Computed values

When LiHf$_2$ZrRu$_2$Ir$_3$Al$_2$Si (space group Imm2) is calculated with r²SCAN, the atomic volume is 15 Å³ per atom.

When KLiGeAs$_2$ (space group I-4m2) is calculated with r²SCAN, the E$_f$ is -0.5 eV/atom.

We ran r²SCAN+rVV10 on spinel CdAl$_2$O$_4$ and found that its net spin moment is 0.0 Bohr magnetons per atom.

We ran r²SCAN on Nb$_3$C$_2$O$_2$ (space group P-3m1) (remark: the magnetic order is undecided) and found that its net spin moment is 0.1 Bohr magnetons per atom.

We ran r²SCAN on LiTa$_6$Nb$_{12}$C$_{15}$S$_6$ (space group P-31m) and found that its mass per unit volume is 8.23 g/cm3, its energy relative to competing phases is 26 meV/atom, its E$_{coh}$ is 7.30 eV/atom and its total density of states (TDOS) at E$_F$ is 0.24 per eV per atom.

We ran r²SCAN on CsHf$_6$Zr$_3$N$_{12}$ (space group P31m) and found that its energy relative to competing phases is 50 meV/atom and its total density of states (TDOS) at E$_F$ is 0.21 per eV per atom.

We ran r²SCAN+U+rVV10 on the (311) facet of Y$_2$CuO$_4$ (space group Cmce) (remark: may be polar) and found that its surface energy γ is 1.6 J m-2.

We ran HSE on KSiH3S (space group C2/m) and found that its computed E$_g$^dir is 4.76 eV, its mass per unit volume is 1.33 g/cm3 and its energy relative to competing phases is -11 meV/atom.

When the (110) facet of ZrAl$_2$Sn (space group I4/mmm) is calculated with r²SCAN, the vacuum work function is 4.2 eV.

When CaScNiGa$_3$ (space group I-4m2) is calculated with r²SCAN, the atomic volume is 19 Å³ per atom.

When benitoite-type BaSi$_4$O$_9$ is calculated with r²SCAN, the mass per unit volume is 3.80 g/cm3, the energy relative to competing phases is 9 meV/atom and the E$_{coh}$ is 6.41 eV/atom.

We ran r²SCAN on KLiSiAs$_2$ (space group Fddd) and found that its bulk modulus K is 22 GPa.

When LiSr$_2$Zn$_2$GaN$_4$ (space group C2/m) is calculated with r²SCAN, the mass per unit volume is 5.54 g/cm3, the energy relative to competing phases is 45 meV/atom and the E$_{coh}$ is 3.57 eV/atom.

When Be$_5$TiN$_4$ (space group Pbcm) is calculated with r²SCAN, the E$_f$ is -1.2 eV/atom.

We ran r²SCAN+rVV10 on Sr$_{12}$Ca$_4$BiAs$_3$Te$_{10}$ (space group R3m) and found that its net spin moment is 0.0 Bohr magnetons per atom.

We ran r²SCAN+rVV10 on TiSi$_6$(BH$_4$)$_4$F$_{24}$ (space group C2) and found that its atomic volume is 12 Å³ per atom.

We ran r²SCANh on NaBi$_3$Ge$_5$O$_{14}$(SO$_4$) (space group P1) and found that its E$_f$ is -1.6 eV/atom.

We ran LAK on Ba$_{16}$Sr$_{16}$Mg$_{15}$SiP$_{32}$ (space group Cm) and found that its E$_f$ is -1.1 eV/atom.

When GaTi$_2$Nb$_3$O$_{13}$ (space group P2/m) is calculated with r²SCAN, the mass per unit volume is 4.44 g/cm3, the energy relative to competing phases is 32 meV/atom and the E$_{coh}$ is 6.49 eV/atom.

When Ni$_3$SnGe (space group Pnma) is calculated with r²SCAN, the net spin moment is 0.0 Bohr magnetons per atom.

We ran r²SCAN on the (111) facet of FeCoAl$_2$ (space group I4/mmm) and found that its vacuum work function is 4.2 eV.

We ran r²SCAN on Al$_3$Mo$_7$N$_{12}$ (space group P312) and found that its computed bandgap is 0.4 eV.

When Zn$_{16}$Hf$_{15}$WO$_{48}$ (space group R3) is calculated with HSE (remark: the magnetic order is undecided), the maximum local moment m$_{max}$ is 0.94 Bohr magnetons and the μ$_{0M}$ is 0.03 T.

When Na$_2$Ge$_2$O$_3$ (space group I2$_1$3) is calculated with r²SCAN, the atomic volume is 15 Å³ per atom.

When AgInI2 (space group I4/mcm) is calculated with r²SCAN+rVV10, the atomic volume is 32 Å³ per atom.

When antiperovskite Ni$_3$ZnC is calculated with r²SCAN, the E$_f$ is 0.0 eV/atom.

When KMg$_2$BiTe (space group Pnma) is calculated with HSE06+D3, the atomic volume is 31 Å³ per atom.

We ran r²SCAN on HfTi$_2$TaNbC$_5$ (space group Imm2) and found that its mass per unit volume is 9.14 g/cm3, its E$_{coh}$ is 7.71 eV/atom and its total density of states (TDOS) at E$_F$ is 0.271 per eV per atom.

When Ruddlesden–Popper Sr$_3$Ru$_2$O$_7$ (space group Ccce) is calculated with r²SCAN (remark: the magnetic order is undecided), the net spin moment is 0.3 Bohr magnetons per atom.

We ran r²SCAN on BaTiTeO$_6$ (space group P-31c) and found that its E$_f$ is -2.5 eV/atom.

When the (11-20) facet of Sr$_3$YScO$_6$ (space group R-3c) is calculated with r²SCAN, the ionization energy is 4.0 eV.

When Bi2TeS2 (space group R3m) is calculated with r²SCAN+rVV10, the E$_f$ is -0.4 eV/atom.